Computed values

## NbTeI3 (P2/c)
r²SCAN+rVV10 results
effective mass of electrons at an angle of 3° to the normal of the ab plane: 0.77 mₑ
electron effective mass m$_{e}$* along the b direction: 2.7 mₑ
electron mass 3° off the a-axis: 3.9 mₑ

## Al$_{2}$P$_{2}$Rb$_{2}$S$_{9}$ (Pmn2$_{1}$)
r²SCAN+rVV10 results
electron effective mass along a: 0.57 mₑ
m$_{e}$*[001]: 5.9 mₑ
electron effective mass m$_{e}$* along the b direction: 21 mₑ

## CaS (P6$_{3}$/mmc)
r2SCAN results
m$_{n}$* parallel to the (001) plane: 0.47 mₑ
m$_{e}$*[001]: 0.76 mₑ

## Ho$_{3}$Li$_{4}$PmTe$_{8}$ (R$\bar{3}$m)
r²SCAN+rVV10 results
m$_{n}$* parallel to the (001) plane: 0.38 mₑ
m$_{e}$*[001]: 0.52 mₑ

## CdCl$_{6}$RhTl (P312)
r²SCAN+rVV10 results
m$_{n}$* parallel to the (001) plane: 1.7 mₑ
m$_{e}$*[001]: 1.1 mₑ

## C$_{6}$H$_{8}$Cl$_{3}$NO (P2$_{1}$/c)
r²SCAN+rVV10 results
electron effective mass m$_{e}$* along the b direction: 1.4 mₑ
electron effective mass along a: 5.2 mₑ

## Tl2Mn3F8 (C2/m)
r²SCAN+U results
electron eff. mass (6° off the (100) normal): 0.42 mₑ
electron effective mass along a direction 6° from [001]: 0.72 mₑ
electron effective mass m$_{e}$* along the b direction: 1.5 mₑ

## Li2Ga2GeS6 (Fdd2)
r2SCAN results
m$_{e}$*[001]: 1.3 mₑ
electron effective mass along a: 1.9 mₑ
electron effective mass m$_{e}$* along the b direction: 2.3 mₑ

## Be$_{3}$O$_{8}$P$_{2}$ (C2/c)
r2SCAN results
electron effective mass along a direction 5° from [001]: 0.51 mₑ
electron eff. mass (5° off the (100) normal): 0.53 mₑ
electron effective mass m$_{e}$* along the b direction: 0.57 mₑ

## P2Se (Cm)
r²SCAN+rVV10 results
electron effective mass m$_{e}$* along the b direction: 0.39 mₑ
effective mass of electrons at an angle of 7° to the normal of the ab plane: 0.56 mₑ
electron mass 7° off the a-axis: 1.3 mₑ

## AlBr$_{4}$Hg (P$\bar{1}$)
r²SCAN+rVV10 results
effective electron mass at 5° to the [01$\bar{1}$] direction: 0.52 mₑ
effective electron mass at 21° to the [1$\bar{1}$0] direction: 1.9 mₑ
electron mass 21° off the a-axis: 3.5 mₑ

## Y3Ag4AlS8 (C2/m)
r²SCAN+rVV10 results
electron effective mass m$_{e}$* along the b direction: 0.30 mₑ
electron mass 7° off the a-axis: 0.32 mₑ
effective mass of electrons at an angle of 7° to the normal of the ab plane: 5.2 mₑ